First-principles data

With DFT (r2SCAN), we obtain for interstitial Mn in W in Pm-3n a Bader charge of Mn of -0.49 e, a magnetic moment of Mn of 0 μB, a relaxation volume of 15.5 Å³ and a shortest Mn-W distance of 2.22 Å.
Calculations on Ca at the Σ9 (114)[1-10] symmetric tilt grain boundary in bcc Mo (one solute atom per 0.84 nm²) with DFT (r2SCAN) (remark: this method missed its lab check) yield a segregation energy from a substitutional site in bulk Mo (negative if bound) (most stable site) of -2.55 eV.
With DFT (r2SCAN), we obtain for an O atom (bonded to 2 In and 2 Ga at 1.93 to 2.32 Å) (the higher in coupling of 2 such) in a-InGaO (In:Ga = 1:2) (defect-free, quenched sample 4) (remark: such values missed their lab check; a learned potential made the glass) a quadrupole coupling C_Q of ¹⁷O of 2.45 MHz and a field-gradient asymmetry η of 0.68.
With RPBE, we obtain for Hf diffusion in bulk hcp Ru (remark: the same calculation in r2SCAN missed its lab check) an energy of the substitutional Hf above the most stable state of Hf there of 0.00 eV and an energy of the pair of substitutional Hf and a vacancy on Ru sites above the most stable state of Hf there of 2.34 eV.
With HSE06 on r2SCAN geometries, we obtain for a hydroxyl's H at an O vacancy holding two H (charge +2) in amorphous In-Ga-Zn-O (In:Ga:Zn = 1:3:2) (remark: such values missed their lab check, which had only other elements; a learned potential made the glass; some sites include a lasting rearrangement of the glass) a size of the quadrupole coupling C_Q of ²H (mean over 8 sites) of 0.247 MHz, a size of the quadrupole coupling C_Q of ²H (lowest of 8 sites) of 0.196 MHz, a size of the quadrupole coupling C_Q of ²H (highest of 8 sites) of 0.286 MHz and a scatter (1σ) of the size of the quadrupole coupling C_Q of ²H (over 8 sites) of 0.037 MHz.
Calculations on mode I cleavage on (100) in nickel disilicide (NiSi2) in Fm-3m (fluorite-type structure, cut between atomic planes 1.35 Å apart, with Si outermost on one side and Ni on the other) with PBEsol on rescaled r2SCAN geometries (remark: not checked against measurements) yield a relaxed work of separation (both faces together, in the 1×1 cell) of 3.62 J/m², a rigid work of separation (both faces together, unrelaxed) of 4.02 J/m² and a peak traction (in rigid separation, estimated at r2SCAN's peak opening) of 26.1 GPa.
Calculations on gaseous GaC12H33OSi3 in the saturated vapor over solid Ga2(C4H11OSi)2(CH2SiMe3)4 (C4H11OSi has SMILES C[Si](C)(C)C[O-], CH2SiMe3 has SMILES C[Si](C)(C)[CH2-]) (molecular crystal, space group P-1, 2 formula units per primitive cell) with r2SCAN+rVV10//rev-vdW-DF2 (remark: the same calculation in rev-vdW-DF2 missed its lab check on differences between like compounds; melting and decomposition are ignored) yield a mole fraction (at the temperature where the vapor pressure is 1 Torr) of 0.00064.
Calculations on Sn substituting for Rh at the Σ5 (310)[001] symmetric tilt grain boundary in CsCl-type RhAl (most stable site, one solute atom per 0.84 nm²) with DFT (r2SCAN) yield a shortest Sn-Rh distance from the solute of 2.49 Å, a shortest Sn-Al distance from the solute of 2.75 Å and a Voronoi volume of the Sn solute of 16.5 Å³.
Calculations on a free-standing (100) slab, 1.12 nm thick, of tantalum(IV) carbide (TaC) in Fm-3m (5 atomic layers, 300 K, current along [011]) with DFT (r2SCAN) (remark: not checked against measurements) yield a ballistic conductance per width (Fermi level shifted by -0.2 eV) of 14.5 G₀/nm, a ballistic conductance per width (Fermi level shifted by -0.1 eV) of 14.7 G₀/nm, a ballistic conductance per width (Fermi level shifted by +0.1 eV) of 15.1 G₀/nm and a ballistic conductance per width (Fermi level shifted by +0.2 eV) of 15.3 G₀/nm.
Calculations on the reaction in which Br2 in water oxidizes the cadmium–selenium bond of the CdSe model cluster Cd(OH)(H2O)2-SeH (3 further explicit waters, etchant at 1 mol/L, multistep oxidation) with PBE0-D3(BJ)/SMD//B3LYP-D4 (remark: this method missed its lab check; includes the metal's uptake of water; the metal may hold too few waters) yield a Gibbs energy of the reactant complex relative to the separated reactants (25 °C) of -2.1 kJ/mol, a Gibbs energy of the second intermediate relative to the separated reactants (with the bond whole and no new group other than water on the metal after the oxidant has split, 25 °C) of -83.7 kJ/mol, a Gibbs energy of the third intermediate relative to the separated reactants (with the bond whole and no new group other than water on the metal after the oxidant has split, 25 °C) of -107.8 kJ/mol, a Gibbs energy of the fourth transition state relative to the separated reactants (Cd-Br forms, 25 °C) of -108.6 kJ/mol, a Gibbs energy of the fourth intermediate relative to the separated reactants (with the bond whole and a new group other than water on the metal after the oxidant has split, 25 °C) of -118.9 kJ/mol and a Gibbs energy of the product complex relative to the separated reactants (25 °C) of -153.2 kJ/mol.
Calculations on nitrogen vacancy near the interface of (1-100)-oriented GaN with Si3N4 (0.5 Å into the GaN from interface 2, at a site bonded to 3 Ga + 1 Si) with hybrid DFT (HSE06) (remark: one site in one model; a metastable level; includes a wider rearrangement of the stack; involves a charge at which the stack's own anions bond to each other; not converged with the cell's size; this method missed its lab check) yield a transition level above valence band of GaN (+3/+2) of 1.75 eV, a transition level below conduction band of GaN (+3/+2) of 1.46 eV, a transition level above valence band of amorphous Si3N4 (+3/+2) of 0.74 eV and a transition level below conduction band of amorphous Si3N4 (+3/+2) of 3.71 eV.
Calculations on a nearest-neighbor Hf(Al)–Y(Al) pair in aluminium nitride (AlN) (charge 0, spin 1/2, about C1 symmetry) with hybrid DFT (HSE06) yield a net spin on all the Al atoms of 0.18 electrons, a net spin on all the Hf atoms of 0.31 electrons, a net spin on all the N atoms of 0.29 electrons and a net spin on all the Y atoms of 0.22 electrons.
With DFT-PBEsol, we obtain for the band of the rock of NH2 bonded to Si (one mode per cell) at the reacting site after the step N-H* + HfCl4 → N-HfCl3* + HCl on β-phase Si3N4 (0001) surface with areal densities of 6.0 NH2/nm² and 6.0 NH/nm² (1.5 nm² cell) (remark: such values missed their lab check in r2SCAN+rVV10; the product may have lower forms; less sure, as it couples to atoms that were held) a harmonic wavenumber of 796 cm-1.
With PBEsol ΔSCF on HSE06 geometries, we obtain for an O atom (bonded to 2 Si at 1.63 to 1.65 Å with an angle of 168°; 5.4 Å from the defect's centre; 0.5 Å into the amorphous Si4O5N2 from the interface) at an N vacancy (charge -1; 1.6 Å into the amorphous Si4O5N2 from the interface) in a stack of Si4O5N2 on Si(001) (remark: atoms' shifts narrowly missed their lab check; one small model of the interface) a core-level O 1s binding-energy shift (relative to the mean line inside the amorphous Si4O5N2 without the defect) of -1.11 eV, an initial-state part of the O 1s shift (relative to the mean line inside the amorphous Si4O5N2 without the defect) of -0.22 eV and a final-state (screening) part of the O 1s shift (relative to the mean line inside the amorphous Si4O5N2 without the defect) of -0.89 eV.
With PBEsol on rescaled r2SCAN geometries, we obtain for a free-standing 2.43 nm thick (010) film of HfSi2 in Cmcm (16 atomic layers, both faces Si-terminated and cut 2.10 Å above the next Hf layer) (remark: this method missed its lab check on elements' work functions) a work function of 5.27 eV.
With DFT-PBEsol, we obtain for the band of the torsion of OH bonded to Si (2 modes per cell) at the reacting site before the step O-HfCl3* + glycol → O-HfCl2(OCH2CH2OH)* + HCl (earlier: HfCl4 binds at O-H and loses Cl as HCl) on α-cristobalite SiO2(101) surface with 4.9 single silanol groups per nm² (1.6 nm² cell) (remark: not checked against measurements; less sure, as it couples to atoms that were held) an infrared intensity (per cell, field normal to the surface) of 18 km/mol.
Calculations on the reaction HBr(g) → HBr(surface, split or whole) on initially bare Si(100), with buckled dimers (p(2×2)), after adsorbing 5.1 HBr per nm² (1.18 nm² cell) with HSE06//r2SCAN+rVV10 (remark: r2SCAN+rVV10 missed its lab check on metals; a rebuilt layer, which a real surface needn't reach) yield a mean reaction energy (from 3.4 per nm² up to this coverage) of -0.63 eV.
Calculations on an ordered monolayer of the aminosilane C10H12F5NSi (O-H* + R-SiMe2(NMe2) → O-SiMe2R* + HNMe2, R = pentafluorophenyl) on OH-terminated 4H-SiC(0001), one OH per outermost Si atom with BEEF-vdW on rev-vdW-DF2 geometries (remark: not checked against measurements; on the hexagonally stacked one of this polytype's two terraces; a small difference, which magnifies errors) yield a reaction energy per added molecule (on going from 2.04 to 2.44 per nm², negative if favourable) of 3.4 eV and a reaction energy per added molecule (on going from 2.44 to 3.05 per nm², negative if favourable) of 1.9 eV.
With optB86b-vdW on r2SCAN geometries, we obtain for Be interstitial migration in ditantalum carbide (Ta2C) in P-3m1 (remark: not checked against measurements) a migration barrier (within the (001) plane) of 3.20 eV, a upper bound on the migration barrier (in all three dimensions) of 4.30 eV and a solution energy at the highest saddle (against bulk Be) of 4.90 eV.
With r2SCAN-D4/SMD//B3LYP-D4, we obtain for silicon oxidation by aqueous H2O2 in the cluster approximation (Si-Si bond of Si(SiH3)(OH)2-SiH3) (2 further explicit waters, etchant at 1 mol/L, multistep oxidation) (remark: this method missed its lab check; the change with temperature is unreliable) a log10 of the Eyring rate per bond in s⁻¹ (80 °C, 1 mol/L of etchant) of 1.8.
Calculations on the reaction CH3CH(CH2)CH3* → CH3C(CH2)CH3* + H* on Al-terminated θ-CuAl2(001) precovered with 2.7 (Cp) per nm² (1.83 nm² cell) with rev-vdW-DF2 (remark: the layer rearranges into a higher form than its reference, and a lower one may exist) yield a C-H distance in the transition state (breaking bond) of 1.98 Å, a magnitude of the transition state's imaginary frequency (rigid slab) of 351 cm-1, a net Bader charge on the adsorbate in the transition state of -0.78 e and a zero-point correction to the forward barrier of -0.16 eV.
Calculations on Mn interstitial migration in cubic scandium sesquioxide (path: the lowest for long-range travel, charge +3) with DFT (r2SCAN) (remark: not checked against measurements) yield a migration barrier of 0.94 eV.
With r2SCAN+rVV10, we obtain for the reaction Ga (adatom) + As (top layer) → Ga (top layer) + As (adatom) (an adatom's exchange into the top layer) on clean Si(001)-2×1, with its top layer of As (2.36 nm² cell) (remark: not checked against measurements) a reaction energy of 0.35 eV.
Calculations on oxygen vacancy near the interface of (0001)-oriented GaN with HfO2 (1.5 Å into the amorphous HfO2 from interface 2, the N face, (000-1), of GaN against HfO2, at a site bonded to 3 Hf) with hybrid DFT (HSE06) (remark: one site in one model; the defect moves or rebonds away from this site; this method missed its lab check; includes rebonding) yield a vertical level above valence band of GaN (charge +1 to 0) of 3.51 eV, a relaxation energy after the vertical transition (charge +1 to 0) of 1.29 eV, a vertical level above valence band of GaN (charge 0 to +1) of 0.27 eV, a relaxation energy after the vertical transition (charge 0 to +1) of 1.95 eV and a mass-weighted displacement ΔQ between the charge states (+1/0) of 13.1 amu^½ Å.
Calculations on S on O's site next to W on Hf's site in monoclinic HfO2 in P21/c (in its lowest form at each charge) with DD-r2SCAN (remark: its two charges lie on unlike sites or axes; not checked against measurements) yield a transition level above valence band (+1/0) of 3.48 eV, a pressure coefficient of the transition level's height above the valence band (+1/0) of -57 meV/GPa and a pressure coefficient of the transition level's depth below the conduction band (+1/0) of 65 meV/GPa.
With RPBE//r2SCAN+rVV10, we obtain for CoSi2(111) (Si/Co/Si trilayer termination) + 3.6 N/nm² (adsorbed on the bare surface) (1.10 nm² cell) (remark: a rebuilt layer, which a real surface needn't reach; this coverage is unstable against its neighbours, or a lower structure was missed) a work function of 4.43 eV and a change in work function from the unmodified surface of -0.61 eV.
Calculations on a nearest-neighbor C(O)–Ti(Ga) pair in beta-gallium sesquioxide in C2/m (charge 0, spin 1/2, on the Ga site with 6 O at a mean 2.00 Å and the O site with 3 Ga at a mean 1.87 Å, about Cs symmetry, nucleus: Ga with 4 O at 1.83 to 1.87 Å, 3.32 Å from the atom with the most spin, mean of 2 alike) with hybrid DFT (HSE06) (remark: this charge is never the stable one; the isotropic part lacks core polarization) yield an isotropic ⁶⁹Ga hyperfine coupling a of -7.62 MHz and an axial ⁶⁹Ga hyperfine coupling b (A∥ = a + 2b) of 0.30 MHz.
Calculations on Ni(dmap)2 adsorbed on Ni/Si-terminated NiSi(111) precovered with 5.2 Cl per nm² (1.54 nm² cell, dmap: 1-dimethylamino-2-propoxide) with optB88-vdW//rev-vdW-DF2 (remark: the same calculation in rev-vdW-DF2 missed its lab check on clean surfaces; the layer rearranges into a higher form than its reference, and a lower one may exist; the search may have missed a lower arrangement of the layer) yield an adsorption energy (negative if bound) of -2.96 eV.
Calculations on Hf0.5Zr0.5O2:Sc,H (P21/c monoclinic) with 6.25% cation-site Sc and 3.12% anion-site H (stress-free, one quasi-random Hf15Zr15Sc2O62H2 cell) with DFT (r2SCAN) (remark: not checked against measurements) yield a mean optical permittivity of 4.69.
Calculations on C diffusion along the coincidence interface of Ru(0001) with N-terminated TiN(111) (matched at 16:13 surface cells, rotated by 13.9°, TiN strained by 0.3% and 0.3%) with DFT-PBEsol (remark: the same calculation in r2SCAN missed its lab check; an idealized interface) yield an energy of the substitutional C above the most stable state of C there of 0.41 eV and an energy of the interstitial C above the most stable state of C there of 0.00 eV.
With DFT (r2SCAN), we obtain for Y(Ba) in rhombohedral barium metatitanate in R3m (remark: this charge state isn't settled) a distance from the Y atom to its nearest neighbour, O (charge 0) of 2.30 Å and a displacement of the Y atom from the lattice site (charge 0) of 0.52 Å.
Calculations on a nearest-neighbor Mg(Al)–Zn(Al) pair in α-aluminum(III) oxide (charge -1, spin 1/2, about C1 symmetry, nucleus: Al with 6 O at 1.86 to 1.97 Å, 1.86 Å from the atom with the most spin) with PBEsol on HSE06 geometries (remark: HSE06, which gave the structure, may spread the hole too far; the isotropic part lacks core polarization) yield an isotropic ²⁷Al hyperfine coupling a of -10.5 MHz and an axial ²⁷Al hyperfine coupling b (A∥ = a + 2b) of 0.55 MHz.